DFT results

Within RPBE ΔSCF on r2SCAN+rVV10 geometries, a Mg atom (in C5H5Mg; bonded to 5 C, and to 4 Cu of the surface) of reacted MgCp2 (split into C5H5Mg (on Cu) and C5H5 (on Cu)) on bare Cu(100) (coverage 0.99 per nm²) (remark: its lab check passed, but had no case like this; its calibration, in a metal, may not carry over; other products may be lower) is found to have a Mg 2p3/2 BE (vs. EF, one-point calibration to experiment) of 49.86 eV.

Within HSE06 ΔSCF on r2SCAN+rVV10 geometries, a surface Mg atom (bonded to 5 O, and to F of the adsorbate; level with the adsorbate-free surface's top heavy atom; one of 3 alike) beside intact adsorbed hexafluorobutadiene on bare MgO(100) (coverage 0.71 per nm²) (remark: its lab check passed, but had no case like this; its calibration, in a metal, may not carry over; at best metastable, as a reacted form is lower) is found to have a Mg 2p3/2 BE (vs. E_vac of the adsorbate-free surface, one-point calibration to experiment) of 54.13 eV.